Calculated properties

TaZr₃S₈ [P2/m] by DFT-PBE (remark: doubtful: it includes the strain energy of another functional's geometry) -> energy of formation -1.4 eV per atom
PbCuCoFe [F4̄3m] by DFT-PBE -> energy of formation 0.4 eV per atom
NbHf [R3̄m] by PET-OMAD-S (machine-learned potential) -> energy of formation 0.2 eV per atom
Sn₂LaNaO₆ [P4/mmm] by DFT-PBEsol -> energy of formation -2.2 eV per atom
CaLaRu2O6 [Fm-3m] by BLYP (remark: doubtful: it includes the strain energy of another functional's geometry) -> energy of formation -2.1 eV per atom
AlTiAs₂ [P4̄m2] by SevenNet-l3i5 (machine-learned potential) -> energy of formation -0.4 eV per atom
NbWS₂Se₂ [P3m1] by optB88-vdW -> energy of formation -0.9 eV per atom
ordered Hg₃P₀.₅As₀.₅ [P6̄m2] by PET-MAD-S 1.6 (machine-learned potential) (remark: doubtful: it includes the strain energy of another functional's geometry) -> energy of formation 0.4 eV per atom